{"compound": "tetragonal NaLiTe", "space_group": "P4/nmm", "method": "GGA-PBEsol", "bulk modulus [GPa]": 25}
{"compound": "hexagonal TaNi₅", "space_group": "P6̄2m", "method": "PET-OMat-S (machine-learned potential)", "bulk modulus [GPa]": 213}